CdSiP2 (space group I-42d), Mn atom occupying a Cd lattice site (Mn(Cd)), 1 out of 10
functional: SevenNet-0 (machine-learned potential)
substitution energy E_sub: 0.17 eV

YZn6Ga2 (space group P4/mmm), Ti atom occupying an Y lattice site (Ti(Y)), 1 out of 4
functional: HSE
substitution energy E_sub: 2.43 eV

Ta4Cr3 (space group Cmmm), W atom occupying a Ta lattice site (W(Ta)) (15-fold site), 1 out of 16
functional: HSE
substitution energy E_sub: 0.64 eV

MnCo3PtNi3 (space group Pmm2), Pd atom occupying a Pt lattice site (Pd(Pt)), 1 out of 4
functional: r²SCAN
substitution energy E_sub: 0.52 eV

BaSrMgIn (space group F-43m), Zn atom occupying a Mg lattice site (Zn(Mg)), 1 out of 8
functional: PET-OMat-S (machine-learned potential)
substitution energy E_sub: -0.21 eV

TiSnTe4 (space group I-4), Se atom occupying a Te lattice site (Se(Te)), 1 out of 32
functional: GGA-PBEsol
substitution energy E_sub: -0.51 eV

orthorhombic RuB2, Ge atom occupying a Ru lattice site (Ge(Ru)), 1 out of 8
functional: GGA-PBEsol
substitution energy E_sub: 4.44 eV

Ta3Al2C (space group P4_132), Be atom occupying an Al lattice site (Be(Al)), 1 out of 8
functional: PET-MAD-S 1.6 (machine-learned potential)
substitution energy E_sub: 0.63 eV

Cd2SeTe (space group P3m1), Zn atom occupying a Cd lattice site (Zn(Cd)) (next to 1 Se and 3 Te), 1 out of 16
functional: r²SCAN
substitution energy E_sub: -0.08 eV

stannite Cu2HgGeS4, Pt atom occupying a Hg lattice site (Pt(Hg)), 1 out of 4
functional: HSE
remark: doubtful: it includes the strain energy of another functional's geometry
substitution energy E_sub: 0.96 eV

Ta6Mo (space group I4/mmm), Nb substituting for Ta (site 2 of 3), 1 in 30
functional: PET-MAD-S 1.6 (machine-learned potential)
substitution energy E_sub: -0.02 eV

Cu3Zn (space group I4/mmm), Ag atom occupying a Cu lattice site (Ag(Cu)) (site 2 of 2), 1 out of 24
functional: GGA-PBEsol
substitution energy E_sub: 0.36 eV

RhPtSi (space group F-43m), Al substituting for Pt, 1 in 8
functional: PET-OMat-S (machine-learned potential)
substitution energy E_sub: 0.71 eV

Pt9Zn2Sn (space group P4/mmm), Au atom occupying a Pt lattice site (Au(Pt)) (site 1 of 4), 1 out of 18
functional: GGA-PBEsol
substitution energy E_sub: 0.46 eV

Hf4Pd (space group I4/mmm), Nb atom occupying a Hf lattice site (Nb(Hf)) (13-fold site), 1 out of 20
functional: PET-OMat-S (machine-learned potential)
substitution energy E_sub: 0.50 eV

Mg2Ni3As (space group P63/mmc), Ag substituting for Mg, 1 in 12
functional: rev-vdW-DF2
remark: doubtful: it includes the strain energy of another functional's geometry
substitution energy E_sub: 0.68 eV

B20 RuGe (space group P2_13), Cu atom occupying a Ru lattice site (Cu(Ru)), 1 out of 16
functional: rSCAN
remark: doubtful: it includes the strain energy of another functional's geometry
substitution energy E_sub: 0.78 eV

Zn3SSe2 (space group Cc), As atom occupying a S lattice site (As(S)), 1 out of 6
functional: r²SCAN
substitution energy E_sub: 2.61 eV

LaAl (space group Cmcm), Ga atom occupying an Al lattice site (Ga(Al)) (10-fold site), 1 out of 16
functional: HSE
substitution energy E_sub: -0.40 eV

InGa7P2As6 (space group Cm), Bi atom occupying an As lattice site (Bi(As)) (site 3 of 6), 1 out of 12
functional: GGA-PBEsol
substitution energy E_sub: 1.12 eV

TaRuRhNi (space group Pmmm), Pt atom occupying a Ru lattice site (Pt(Ru)), 1 out of 8
functional: MACE-MPA-0 (machine-learned potential)
substitution energy E_sub: -0.95 eV

Ba2SrPd4Bi3 (space group C222), Sn atom occupying a Bi lattice site (Sn(Bi)) (5-fold site), 1 out of 9
functional: rev-vdW-DF2
remark: doubtful: it includes the strain energy of another functional's geometry
substitution energy E_sub: -0.28 eV

Ca3PtZn3 (space group P-1), Ag atom occupying a Pt lattice site (Ag(Pt)), 1 out of 4
functional: GGA-PBEsol
substitution energy E_sub: 1.44 eV

MoVSe2Te2 (space group P3m1), Sb substituting for Mo, 1 in 4
functional: HSE
remark: doubtful: it includes the strain energy of another functional's geometry
substitution energy E_sub: 3.79 eV

ZnTe (space group P6422), Sn substituting for Zn, 1 in 12
functional: GGA-PBEsol
substitution energy E_sub: 0.81 eV

BaCaLa2Rh (space group P2/m), Sr atom occupying a Ca lattice site (Sr(Ca)), 1 out of 6
functional: PET-OMAD-S (machine-learned potential)
substitution energy E_sub: 0.29 eV

Cd2HgSe2Te (space group Imm2), As atom occupying a Te lattice site (As(Te)), 1 out of 5
functional: HSE
remark: doubtful: it includes the strain energy of another functional's geometry
substitution energy E_sub: 1.69 eV

LaRuPdSi2 (space group I-4m2), Y substituting for La, 1 in 9
functional: vdW-DF3-opt1
substitution energy E_sub: -0.21 eV

stannite Cu2CdGeS4, B atom occupying a Ge lattice site (B(Ge)), 1 out of 4
functional: r²SCAN
substitution energy E_sub: 0.46 eV

Ru2B3 (space group P6_3/mmc), Al atom occupying a B lattice site (Al(B)) (6-fold site), 1 out of 24
functional: HSE
substitution energy E_sub: 1.49 eV

Ca5GaGe2 (space group I4/mcm), Si atom occupying a Ge lattice site (Si(Ge)), 1 out of 8
functional: optPBE-vdW
remark: doubtful: it includes the strain energy of another functional's geometry
substitution energy E_sub: 0.36 eV

Sr5Bi2O2 (space group P4/mmm), S atom occupying an O lattice site (S(O)), 1 out of 8
functional: GGA-PBEsol
substitution energy E_sub: 1.85 eV